First-principles data

formula	system	theory	remark	ε_11^S (static, ⊥ c)	static dielectric constant along c at fixed strain
wurtzite Al0.75Sc0.25N with oxygen substituted on 6.25% of anion sites and a compensating cation-vacancy concentration of 2.08% of cation sites	(0001) film at +2% biaxial strain, one quasi-random Al35Sc12N45O3 cell	r2SCAN	not checked against measurements	9.22	12.45
scandium-doped wurtzite GaN (16.7% of cation sites) with dopants filling consecutive basal planes in turn	stress-free, Ga40Sc8N48 cell	r2SCAN+rVV10	not checked against measurements	10.30	11.14